When WCaN₃ (space group C2/m, #12) is calculated with r2SCAN, averaged at 300 K, the mean hole mass is 1.16 mₑ.

We ran r2SCAN+D4 on NbHfHS₄ (space group P3m1, #156) (remark: or more) and found that its electron mass in the heaviest direction is 50 mₑ and its hole mass in the heaviest direction is 50 mₑ.

We ran DD-r2SCANH with spin-orbit coupling on Ag₂ThP₂ (space group P3̄m1, #164) and found that its theoretical band gap is 1.4 eV.

When Cd₂SiO₄ (cadmium orthosilicate) (space group I4̄2m, #121) is calculated with DD-RSH-CAM with spin-orbit coupling, the theoretical excess of the least direct gap over the band gap by DD-RSH-CAM is 0.71 eV.

We ran PBEsol on NbBa₃N₃ (space group P6₃/m, #176) and found that its theoretical band gap is 0.6 eV.

When Y₃CaTe₄ (space group Pm3̄m, #221) is calculated with r2SCAN, for the best-conducting or the mean polarisation, the energy of the lowest plasmon for the best-conducting or the mean polarisation is 2.02 eV.

We ran r2SCAN on Ta₂KO₅ (space group I4₁/amd, #141) and found that its volume is 12 Å³ per atom.

We ran r2SCAN, at 300 K with vibrations on Nb₂BN (space group Cmcm, #63) and found that its volume at 300 K with vibrations by r2SCAN is 11.14 Å³ per atom.

When CsClF4 (space group I4/mcm) is calculated with HSE06, the electronic permittivity is 2.11, the lowest optical vibration at Γ is 33 cm⁻¹ and the highest vibration at Γ, with the longitudinal shift is 683 cm⁻¹.

We ran r2SCAN+rVV10 on AcBiO2Te (space group I4mm) and found that its magnetic moment is 0.0 μB per atom.

When Na2SrHgSb2 (space group Pmn21) is calculated with r2SCAN+rVV10, the density is 5.49 g/cm³, the energy above competing phases is 29 meV/atom and the cohesive energy is 2.44 eV/atom.

When Ag₂TcSc₃ (space group P4/mmm, #123) is calculated with r2SCAN, the magnetic moment is 0.0 μB per atom.

When KB₅C (space group Pnma, #62) is calculated with r2SCAN+rVV10, the density is 2.51 g/cm³, the energy above competing phases is 25 meV/atom and the cohesive energy is 5.91 eV/atom.

We ran r2SCAN on KFeS₂ (potassium dithioferrate) (space group C2/c, #15) and found that its largest atomic moment is 3.24 μB and its magnetisation is 0.00 T. In experiments on it, the ordered moment is 2.43 μB (for Fe, moment 13 deg from chain axis).

We ran r2SCAN on Be₂RaS₃ (space group Cmcm, #63) and found that its density is 4.48 g/cm³, its energy above competing phases is -20 meV/atom and its cohesive energy is 4.58 eV/atom.

We ran HSE06 on HfNa₂Se₃ (space group C2/c, #15) and found that its theoretical least direct gap is 2.72 eV.

We ran r2SCAN on Ta₂CaH₆ (space group I4/mmm, #139) and found that its highest vibration at Γ, without the longitudinal shift is 1454 cm⁻¹, its lowest optical vibration is 99 cm⁻¹ and its frequency of H in step with its own copies is 1190 cm⁻¹.

When Al₂CaP₂ (space group P6₃/mmc, #194) (start: r²SCAN) is calculated with GW (G0W0 from r2SCAN), the theoretical band gap is 1.2 eV.

When LaN₂ (space group C2/c, #15) is calculated with r2SCAN, the density is 6.31 g/cm³, the energy above competing phases is -29 meV/atom, the cohesive energy is 5.55 eV/atom and the states at Fermi level is 0.50 per eV per atom.

We ran r2SCANh on γ-molybdenum monocarbide (space group P6̄m2, #187) and found that its density is 8.76 g/cm³. Measurements on it find a density of 8.7 g/cm³ (γ, hexagonal).

When CuYbAs (space group P6₃/mmc, #194) is calculated with r2SCAN, the volume is 19 Å³ per atom.

We ran r2SCAN+rVV10 on Hf₅Te₄ (space group I4/m, #87) and found that its density is 10.86 g/cm³, its energy above competing phases is 10 meV/atom, its cohesive energy is 5.57 eV/atom and its states at Fermi level is 0.57 per eV per atom.

We ran r2SCAN on Rb₂PtF₆ (rubidium hexafluoroplatinate(IV)) (space group P3̄m1, #164) and found that its formation energy is -2.4 eV per atom.

We ran r2SCAN on B2 PdBe (space group Pm-3m) and found that its density is 8.62 g/cm³, its energy above competing phases is -42 meV/atom, its cohesive energy is 4.53 eV/atom and its states at Fermi level is 0.46 per eV per atom. Experimentally, it has a density of 8.54 g/cm³ (X-ray density).